formula & space group & case & method & remark & result \\
\hline
cobalt metal (Co) & P6_3/mmc, hexagonal & ledge along [-12-10] characteristic of vicinal planes tilted towards (0001) from the (10-11) face, monolayer-high step on the unreconstructed (10-12) vicinal surface, 5.5 Å wide terraces with closely spaced top two planes, edge termination second lowest in PBEsol energy, with 7-fold coordinated Co as its least coordinated atom & DFT-PBEsol & such dipoles came out smaller than the few measured ones & step dipole moment per period (positive if it lowers the work function) 0.126 D \\
thermal atomic layer deposition of nickel on Ni(111) from allyl(cyclopentadienyl)nickel and then N2H4 & - & doses: 10 Pa for 2 s then 100 Pa for 10 s, with 5 s purges & a mean-field microkinetic model on rev-vdW-DF2 (worse than guessing on published processes) & this model missed its lab check; the model has no sink for the precursor's carbon, so any that stays limits growth; saturation is unsure, as dense layers rebuild the surface; rests on which adsorbates are assumed to crowd each other; the precursor may go on decomposing, so the real window may end far lower; the film may be impure & lowest temperature of the ALD window (scanned from 50 to 400 °C) 300 °C \\
gas-phase dissociation Mg(EtCp)(OH) → Mg(EtCp) + OH & - & - & PBE0-D3(BJ)//ωB97X-D3(BJ) & not checked against measurements & bond dissociation energy at 0 K 4.44 eV \\
ZnO:As (P63mc, [As] = 2.6×10²¹ cm⁻³, 6.25% of Zn sites) & - & periodic array of neutral dopants, undoped r2SCAN lattice, site symmetry m, no SOC & LAK on r2SCAN geometries & not checked against measurements & Fermi level above the conduction band edge (undoped host with as many electrons in rigid bands) 1.737 eV; density of states at the Fermi level (undoped host with as many electrons in rigid bands) 3.3e+21 per eV per cm³ \\
amorphous gallium zinc oxide with an atomic Ga:Zn ratio of 1:1 & - & O atom (neighbours Ga at 1.81 Å (which has 4 O), Zn at 1.89 Å (4 O), Zn at 1.95 Å (4 O); 2.65 Å from the defect) at interstitial H (charge -1; as H on metal; nearest metals Zn at 1.6 Å, Zn at 1.7 Å, Ga at 2.8 Å, Ga at 3.3 Å and Zn at 3.4 Å) & r2SCAN ΔSCF & not checked against measurements; a learned potential made the glass; usually not the lowest form at this charge; includes a lasting rearrangement of the glass; without the cell's charged background, about 0.2 eV higher per unit of positive charge & core-level O 1s binding-energy shift (relative to its element's mean in the defect-free film) -0.35 eV \\
niobium disilicide (NbSi2) & P6_222, hexagonal & freestanding 1.76-nm-thick (0001)-oriented thin film, number of atomic layers N = 8 & RPBE on rescaled r2SCAN geometries & - & density of states at the Fermi level 0.670 states/(eV atom) \\
polar Pca2₁ phase of Hf0.25Zr0.75O2 with 3.12 cat.% Si & - & σ = 0, Zr24Hf7SiO64 SQS (one configuration), monodomain, direction 1 = longest axis, direction 3 = +P defined from the fluorite structure & DFT-HSE06 & not checked against measurements & piezoelectric constant d33 -2.2 pm/V; piezoelectric constant d31 -6.4 pm/V; piezoelectric constant d32 -1.9 pm/V; piezoelectric constant d15 -8.1 pm/V; piezoelectric constant d24 8.9 pm/V; piezoelectric constant d33,f of a clamped film (along c) -4.13 pm/V \\
dissociation of adsorbed CpH into adsorbed Cp and H on Ir(100) & - & - & harmonic transition-state theory on optB88-vdW//rev-vdW-DF2 & the same calculation in rev-vdW-DF2 missed its lab check on barriers & log10 of the forward rate constant in s⁻¹ (200 °C) 10.4; log10 of the forward rate constant in s⁻¹ (300 °C) 11.0; log10 of the forward rate constant in s⁻¹ (400 °C) 11.4; log10 of the backward rate constant in s⁻¹ (300 °C, per site at unit coverages) 3.6; log10 of the reaction probability per collision from the gas (300 °C) 0.0 \\
non-crystalline In–Ga–Zn oxide with [In]:[Ga]:[Zn] = 4:1:1 & - & Ga atom (bonded to 4 O; to 5 O without the defect; 3.76 Å from the defect) at an O vacancy (charge +2; the missing O was bonded to 3 In; nearest metals In at 2.3 Å, In at 2.5 Å, In at 2.8 Å, In at 3.0 Å and In at 3.1 Å) & DFT-r2SCAN & such values missed their lab check; a learned potential made the glass & quadrupole coupling C_Q of ⁷¹Ga 15.1 MHz; field-gradient asymmetry η 0.70 \\
molybdenum mononitride (MoN) & Pnma, orthorhombic & Pd_Mo center & optB86b-vdW on r2SCAN geometries & not checked against measurements; the perfect host can distort, which makes this less sure & solution energy (against bulk Pd and bulk Mo) 2.93 eV \\
complex of one oxygen vacancy and 2 hydrogen atoms near the a-La2O3/a-SiO2 interface & - & depth in a-SiO2 = 1.6 Å, relative to interface 1 & DFT-r2SCAN & one site in one model; a metastable level in HSE06; the passivant doesn't stay bonded at the defect; the defect moves or rebonds away from this site; an unsure charge correction; its depth differs with its charge; the same calculation in HSE06 missed its lab check & transition level above valence band of amorphous La2O3 (+4/+2) 2.58 eV \\
short-circuited TiN(111)/AlN(0001)/TiN(111) capacitor with a wurtzite film and Ti-terminated electrodes & - & 8 cation planes thick, rock-salt TiN strained to fit the film, abrupt single-domain model, with 1/3 N added for each outermost cation at its top interface, polarized toward the top interface, planes counted from the interface that the polarization points away from & r2SCAN+rVV10 & not checked against measurements & out-of-plane polar cation-anion offset in cation plane 7 0.60 Å; out-of-plane polar cation-anion offset in cation plane 8 0.62 Å \\
bare monoclinic HfO2(-111) & - & etch step *HfBr + HBr(g) → *HfBr-Br + H (on 1 O), where Br is shared with Hf (HBr splitting its H-Br bond; once the site has reacted with 1 HBr), 1.31 nm² cell & HSE06-D3(BJ)//r2SCAN+rVV10 & not checked against measurements; other bonds change too; the product isn't quite the equation's & reaction energy (from the separated reactants to the product) -1.11 eV \\
gaseous LaH & - & name: lanthanum monohydride & binary-encounter-Bethe (BEB) theory on G0W0 levels//ωB97X-D3(BJ) & not checked against measurements; spin-contaminated & total electron-impact ionization cross section at 50 eV 9.53 Å²; total electron-impact ionization cross section at 70 eV 8.87 Å²; total electron-impact ionization cross section at 100 eV 7.81 Å²; total electron-impact ionization cross section at 200 eV 5.46 Å²; total electron-impact ionization cross section at 500 eV 2.93 Å²; total electron-impact ionization cross section at 1000 eV 1.72 Å² \\
β-Si3N4(0001) passivated by 6.0 NH2 and 6.0 NH per nm² & - & etch step (*N)2SiF2 + HF(g) + HF(g) → (*N)SiF3 + *NH + HF(g) (HF breaking the Si-N back bond, with a second HF as the proton's relay; once the site has reacted with 1 HF; the site also has a dative bond to *NH2), 1.50 nm² supercell & RPBE//r2SCAN+rVV10 & not checked against measurements & reaction energy (from the separated reactants to the separated products) 0.36 eV; reaction energy (from the separated reactants to the adsorbed products, before desorption) 0.11 eV \\
an intermediate of the gas-phase insertion MoOCl3 + SiF2 → MoO(SiClF2)Cl2 & - & doublet, with both the old and the new bonds & PW6B95-D3(BJ)//ωB97X-D3(BJ) & not checked against measurements & enthalpy at 298 K relative to the separated reactants -110.6 kJ/mol \\